[r2SCAN+rVV10] α-cristobalite SiO2(101) with 4.9 single silanols per nm², band of the Si-O stretch of OH bonded to Si (mixed with the motion of the slab's own bonds; 5 modes per cell) at the reacting site after the step O-HfCl3* + Me2NNH2 → O-HfCl2(NHNMe2)* + HCl (earlier: HfCl4 binds at O-H and loses Cl as HCl), 1.6 nm² cell (remark: the product may have lower forms): average interatomic distance in the bonds that stretch = 1.624 Å, interatomic force constant along the bond axis, from the Cartesian Hessian = 27.3 eV/Å², weight of the assigned motion in the band = 72 %
[r²SCAN] amorphous InGaZnO_x (In/Ga/Zn molar ratio 10/1/1), In atom (with a share of the trapped electrons; neighbours O at 2.09, 2.20, 2.31 and 2.32 Å; nearest metal In at 2.89 Å; 2.71 Å from the defect) at interstitial H (charge -1; as a hydroxyl; nearest metals Ga at 2.5 Å, In at 2.7 Å, In at 2.9 Å, In at 2.9 Å and In at 2.9 Å) (remark: not checked against measurements; a learned potential made the glass; metals trap two of the electrons, and in HSE06 such forms are almost never as stable as charge +1; without the cell's charged background, about 0.2 eV higher per unit of positive charge; with the core hole its sign may differ): initial-state In 1s core-level shift (CLS) from the mean In binding energy in the defect-free film = 0.22 eV, initial-state In 1s core-level shift (CLS) from the same atom's binding energy in the pristine structure = 0.02 eV
[HISS] HfZrO4 (Pc), Y on Zr's site next to interstitial H, net spin 1 μB at charge -1 and 0 μB at charge -2, in a metastable form at charge -2 (remark: one charge is never the lowest (negative U); such values missed their lab check): ΔE_rel at q = -1, initial geometry q = -2 = 2.37 eV
[optB88-vdW//rev-vdW-DF2] the reaction CH3OH* → CH3* + OH* on Rh(211) precovered with 1.7 hfac per nm², 1.78 nm² cell, hfac: hexafluoroacetylacetonate (remark: the same calculation in rev-vdW-DF2 missed its lab check on clean surfaces' barriers; the layer has a lower arrangement that the search missed; the search may have missed a lower arrangement of the layer; the clean surface's cell may differ in width): change in transition-state energy from the clean surface, with both energies relative to the gas = -0.29 eV